Formula, Symmetry, System, Method, Remark, Result
Pt2GeSi, Pmc2_1, "(100) facet, 9.1 Å thin film", HISS, -, density of electronic states g(E) within roughly 0.2 eV on either side of the Fermi level 0.232 states/eV per atom
PdNiP, P4/nmm, "(100) facet, 7.1 Å thin film", HSE, -, density of electronic states g(E) within roughly 0.2 eV on either side of the Fermi level 0.321 states/eV per atom
FePtPdNi, I-4m2, "(100) surface, 3.8 Å film", r²SCAN, -, density of electronic states g(E) within roughly 0.2 eV on either side of the Fermi level 0.799 states/eV per atom; DOS spin polarization near E_F -55.70 %; highest spin moment of any atom 3.405 μB
CaMg5Ag2, Immm, "(100) facet, 9.0 Å thin film", GGA-PBEsol, -, density of electronic states g(E) within roughly 0.2 eV on either side of the Fermi level 0.636 states/eV per atom
Ta2NiSi2, C2/m, -, GGA-PBEsol, -, density of electronic states g(E) within roughly 0.2 eV on either side of the Fermi level 0.196 states/eV per atom
Mg2Sc3Pd4, P-3m1, "(0001) surface, 8.7 Å film", rev-vdW-DF2, -, density of electronic states g(E) within roughly 0.2 eV on either side of the Fermi level 0.725 states/eV per atom
Fe5Co3PtNi, P4mm, "(110) facet, 7.7 Å thin film", GGA-PBEsol, -, density of electronic states g(E) within roughly 0.2 eV on either side of the Fermi level 0.868 states/eV per atom; DOS spin polarization near E_F -52.45 %; highest spin moment of any atom 3.020 μB
LaAuGaAl2, Imm2, -, HSE, -, density of electronic states g(E) within roughly 0.2 eV on either side of the Fermi level 0.211 states/eV per atom
MgLa2, P4/mmm, -, r²SCAN+SOC, -, density of electronic states g(E) within roughly 0.2 eV on either side of the Fermi level 1.195 states/eV per atom
Pt2Ag, P-3m1, "(10-11) facet, 13.6 Å thin film", DFT-LDA, -, density of electronic states g(E) within roughly 0.2 eV on either side of the Fermi level 1.057 states/eV per atom
FeCu8, I4/mmm, -, HSE12, not the ground state, density of electronic states g(E) within roughly 0.2 eV on either side of the Fermi level 0.238 states/eV per atom; DOS spin polarization near E_F -12.19 %; highest spin moment of any atom 3.515 μB
W2CoNi, C2/m, "(010) facet, 6.9 Å thin film", GGA-PBEsol, doubtful, density of electronic states g(E) within roughly 0.2 eV on either side of the Fermi level 1.109 states/eV per atom; DOS spin polarization near E_F -2.79 %; highest spin moment of any atom 0.907 μB
MgCuSb, P6_3mc, -, GGA-PBEsol, -, density of electronic states g(E) within roughly 0.2 eV on either side of the Fermi level 0.142 states/eV per atom; shear modulus (VRH average) 34.05 GPa; Young's modulus E in the Hill approximation 88.37 GPa; elastic constant C11 125.5 GPa; elastic constant C12 69.57 GPa; elastic constant C13 34.98 GPa
MnPd4Al5, P4/mmm, -, HSE, -, density of electronic states g(E) within roughly 0.2 eV on either side of the Fermi level 0.272 states/eV per atom; DOS spin polarization near E_F -5.04 %; highest spin moment of any atom 3.783 μB
Nb6Mo5Ru, Immm, "(001) surface, 13.5 Å film", r²SCAN+D3(BJ)-ATM, -, density of electronic states g(E) within roughly 0.2 eV on either side of the Fermi level 0.690 states/eV per atom
Sc3GeS2, P-3m1, "(11-20) facet, 7.4 Å thin film", GGA-PBEsol, -, density of electronic states g(E) within roughly 0.2 eV on either side of the Fermi level 0.550 states/eV per atom
Sc4PtIn3, P4/mmm, "(110) facet, 9.1 Å thin film", HSE, doubtful, density of electronic states g(E) within roughly 0.2 eV on either side of the Fermi level 0.364 states/eV per atom
Mg2Pd4AuBi, R-3m, -, HSE12s, -, density of electronic states g(E) within roughly 0.2 eV on either side of the Fermi level 0.280 states/eV per atom
CoCu3Al4, P4/mmm, "(110) facet, 10.3 Å thin film", r²SCAN, -, density of electronic states g(E) within roughly 0.2 eV on either side of the Fermi level 0.248 states/eV per atom; DOS spin polarization near E_F 5.03 %; highest spin moment of any atom 1.222 μB
WPtNi, I4mm, "(100) facet, 6.8 Å thin film", GGA-PBEsol, -, density of electronic states g(E) within roughly 0.2 eV on either side of the Fermi level 0.920 states/eV per atom; DOS spin polarization near E_F -11.15 %; highest spin moment of any atom 0.365 μB
Pt2Ni8Ga, C2/m, "(110) facet, 10.4 Å thin film", HISS, -, density of electronic states g(E) within roughly 0.2 eV on either side of the Fermi level 0.217 states/eV per atom; DOS spin polarization near E_F 1.74 %; highest spin moment of any atom 0.971 μB
Y2Cu2Ga, Cmmm, "(110) facet, 11.6 Å thin film", HSE, -, density of electronic states g(E) within roughly 0.2 eV on either side of the Fermi level 0.366 states/eV per atom
SnSiTe3, P-31m, -, DFT-LDA, -, density of electronic states g(E) within roughly 0.2 eV on either side of the Fermi level 0.415 states/eV per atom
La6AgGa, I4/mmm, -, HSE, -, density of electronic states g(E) within roughly 0.2 eV on either side of the Fermi level 0.972 states/eV per atom
Sc3Pd2Zn, P4/mmm, -, DFT-LDA, -, density of electronic states g(E) within roughly 0.2 eV on either side of the Fermi level 0.710 states/eV per atom
Cu5Zn2Al, I4/mmm, "(100) surface, 3.7 Å film", r²SCAN, doubtful, density of electronic states g(E) within roughly 0.2 eV on either side of the Fermi level 0.303 states/eV per atom
AuSnSb, P213, "(001) surface, 13.3 Å film", DFT-LDA, doubtful, density of electronic states g(E) within roughly 0.2 eV on either side of the Fermi level 0.334 states/eV per atom
TaPdZn2, P4/mmm, "(110) facet, 4.1 Å thin film", optB86b-vdW, "doubtful: the k-mesh, or the interpolation on it, may be too coarse", density of electronic states g(E) within roughly 0.2 eV on either side of the Fermi level 0.727 states/eV per atom
NiHfAs2, -, "(001)-oriented film, thickness: approx. 13 Å, indexing: ordered cell, substitution: Bi for outermost As", DFT-LDA, -, density of electronic states g(E) within roughly 0.2 eV on either side of the Fermi level 0.435 states/eV per atom
Co2Si3, -, "(0001)-oriented film, ≈9 Å thick, Si → Ge substitution at the outermost Si sites", GGA-PBEsol, -, density of electronic states g(E) within roughly 0.2 eV on either side of the Fermi level 0.716 states/eV per atom
Ta2W, P-3m1, "(10-10) facet, 7.9 Å thin film", r²SCAN+SOC, -, density of electronic states g(E) within roughly 0.2 eV on either side of the Fermi level 1.189 states/eV per atom
MgMnGe, -, "(100) film, about 8 Å thick", r²SCAN, -, density of electronic states g(E) within roughly 0.2 eV on either side of the Fermi level 0.618 states/eV per atom; DOS spin polarization near E_F -25.98 %; highest spin moment of any atom 3.506 μB